- clean Si(001)-2×1, with its top two layers of Ge, neutral Te atom on Si's site, 2.36 nm² cell: r2SCAN+rVV10 (remark: this method missed its lab check; includes a rearrangement of the surface; may include the trapping of the dopant's carrier; the dopant has lost some of that site's bonds) segregation energy to the 4th atomic layer from the 9th, under a dimer row (negative = energetically favored) -1.08 eV
- Ge(OGeH3)(OH)2-OGeH3 cluster model of GeO2 at the first transition state of germanium–oxygen bond scission by OH⁻ in water, 3 further explicit waters, etchant at 1 mol/L, associative path; at this point: Ge-O forms and H transfer: B3LYP-D4/C-PCM Ge-O bond distance (bond to the leaving group) 1.792 Å, absolute value of the imaginary frequency 79 cm⁻¹, forming Ge–O bond distance 2.325 Å, angle between the forming bond and the leaving-group bond 82 deg
- (111) superlattice composed of the perovskites BaTiO3 and BaSnO3, 1 and 1 cation planes in turn, stress-free, space group Fm-3m: DFT-PBEsol (remark: not checked against measurements) computed band gap Eg 3.01 eV
- gaseous CF2ClBr, name: bromochlorodifluoromethane: binary-encounter-Bethe (BEB) theory on G0W0 levels//ωB97X-D3(BJ) (remark: not checked against measurements) total electron ionization cross section at 100 eV 10.6 Å², total electron ionization cross section at 200 eV 8.73 Å², total electron ionization cross section at 500 eV 5.31 Å², total electron ionization cross section at 1000 eV 3.27 Å²
- hydroxylated rutile SnO2(110) (4.7 terminal OH nm⁻², 4.7 bridging OH nm⁻²), reaction O-ZnMe* + H2O → O-Zn(OH)* + CH4 (co-reactant's ligand exchange; following O-H* + ZnMe2 → O-ZnMe* + CH4; the grafted Zn is bonded to one O and one OH of the surface), surface supercell of 1.29 nm²: transition-state theory on HSE06-D3(BJ)//r2SCAN+rVV10 (remark: r2SCAN+rVV10 missed its lab check on barriers; sensitive to the slab's thickness) log10 of the rate in s⁻¹ per unoccupied site for gas-phase reactant at 1 Torr crossing the barrier at 100 °C -2.7, log10 of the rate in s⁻¹ per unoccupied site for gas-phase reactant at 1 Torr crossing the barrier at 200 °C -2.0, log10 of the rate in s⁻¹ per unoccupied site for gas-phase reactant at 1 Torr crossing the barrier at 300 °C -1.5, log10 of the rate in s⁻¹ per unoccupied site for gas-phase reactant at 1 Torr crossing the barrier at 400 °C -1.2, log10 of the rate constant in s⁻¹ from the adsorbed state at 100 °C -1.8, log10 of the rate constant in s⁻¹ from the adsorbed state at 200 °C 1.2
- Ti5Si3 (space group P63/mcm), Fe on Si's site: optB86b-vdW on r2SCAN geometries local magnetic moment on Fe 0 μ_B
- alpha-Bi2Se3, Hf_Bi center: DD-RSH-CAM + a hydrogenic model with r2SCAN's band mass (remark: spin-orbit coupling matters here, and is left out; less sure for a partly filled d or f shell; this method missed its lab check) (+1/0) level relative to the valence band maximum 0.75 eV, (+1/0) level's depth below the conduction band minimum 0.00 eV
- gas-phase ion-pair formation e⁻ + Cu(acac)(NMe3) → Cu(acac)⁻ + NMe3⁺ + e⁻, acac: acetylacetonato: ωB97M-V//ωB97X-D3(BJ) (remark: not checked against measurements) thermochemical threshold Eth(0 K) 8.70 eV
- the reaction Ni(Me-amd)2* → Ni(CH3NC(CH3)NCH2)(Me-amd)* + H* on Ni/Si-terminated NiSi(111) precovered with 2.6 Si per nm², 1.54 nm² cell, Me-amd: N,N'-dimethylacetamidinate: harmonic transition-state theory on rev-vdW-DF2 (remark: this method missed its lab check on clean surfaces' barriers; the surface itself rearranges; the saddle has no imaginary mode on a rigid slab; DFT didn't follow the whole path; may be too fast, as any rise to the separated fragments isn't counted) log10 of the forward rate constant in s⁻¹ at 200 °C -10.1, log10 of the forward rate constant in s⁻¹ at 300 °C -6.0, log10 of the forward rate constant in s⁻¹ at 400 °C -3.1
- β-Si3N4(10-10) functionalized with NH2 at 4.5/nm² and NH at 4.5/nm², band of the Hf-N stretch of N bonded to two C and Hf (mixed with the rock of CH3 bonded to N; 2 modes per cell) at the reacting site after the step N-H* + Hf(NMe2)4 → N-Hf(NMe2)3* + HNMe2, simulation cell of 1.3 nm²: r2SCAN+rVV10 (remark: the product may have lower forms) mean bond length ⟨r⟩ of the stretching bonds 2.059 Å, Cartesian force constant of the bonded pair projected onto the bond axis 16.1 eV/Å²
- Si0.5Ge0.5(100) with every Si–Ge dimer saturated by OH (on Si) and H (on Ge), adjacent dimers in a row oppositely oriented, C atom (in C8H26N4Sn; bonded to 3 H and N; one of 8 alike) of reacted Sn(NMe2)4 (turned into C8H26N4Sn (with H2 from the slab, on Ge)), adsorbed at an areal density of 0.82/nm²: r2SCAN ΔSCF on r2SCAN+rVV10 geometries (remark: not checked against measurements; one random arrangement of the alloy; other products may be lower) C 1s core-level shift relative to C bonded to 3 H and N in gas-phase Sn(NMe2)4 -0.86 eV, initial-state component of the C 1s chemical shift with respect to C with one N and 3 H neighbours in tetrakis(dimethylamido)tin(IV) vapour 0.62 eV, relaxation contribution to the C 1s BE shift relative to C bonded to 3 H and N in the free Sn(NMe2)4 molecule -1.48 eV
- V_O–N complex near the a-SiO2/a-InGaZnO4 interface, z = 3.1 Å into amorphous InGaZnO4, with z = 0 at interface 2: DFT-HSE06 (remark: one site in one model) total spin magnetisation in charge state +2 1 μ_B, distance from the N atom to its nearest bonded neighbor, O, in the +2 charge state 1.360 Å, IAO partial charge on N (charge state +2) -0.46 e, maximum Hirshfeld spin moment on a single atom (N), charge state +2 0.57 μ_B
- otherwise unpassivated GaSb(110) surface, reaction In(CH3)2* → InCH3* + CH3* (decomposition of an adsorbed fragment; the group's CH3 moves to a surface Ga atom that is three or more bonds from its site, and its In atom bonds to a surface Ga atom that is bonded to its site) at two bonded surface atoms (Ga-CH3 and Sb-In(CH3)2), surface supercell of 1.58 nm²: r2SCAN+rVV10 (remark: the surface rearranged as it relaxed) zero-point energy correction to the activation energy -0.02 eV, zero-point vibrational energy (ZPVE) correction to the reaction energy 0.00 eV
- single Br atom on free-standing graphene with a 5-7-7-5 (Stone-Wales) defect: r2SCAN+rVV10 (remark: r2SCAN+rVV10 missed the one such barrier measured; bonds of the sheet break open; the atom probably desorbs more easily than it passes) ΔE‡ for passage through the sheet (from the landing site) 7.45 eV
- Cl-covered Ge(001)-2×1, reaction SiH2Cl2(g) + Cl* → H* + SiHCl3(g) (exchange with a surface group; the two bonds swap partners) at a surface Ge atom, 2.56 nm² cell: rev-vdW-DF2//r2SCAN+rVV10 (remark: not checked against measurements) pre-reaction adsorption energy, negative when bound -0.21 eV, E_rxn (separated products vs. separated reactants) -0.25 eV, E_rxn with the gaseous product still adsorbed, relative to the separated reactants -0.32 eV, energy cost of desorbing the gaseous product from the surface 0.07 eV
- tetragonal (P42/nmc) HfO2:Lu with Lu at a cation-site fraction of 6.25% and compensating V_O at an O-site fraction of 1.56%, in-plane cell vectors of the polar phase's (111) plane scaled by 0% biaxial strain, own orientation of lowest energy, one special quasi-random Hf30Lu2O63 cell: HSE06 on r2SCAN+rVV10 geometries (remark: not checked against measurements) computed band gap Eg (counting any defect levels) 6.04 eV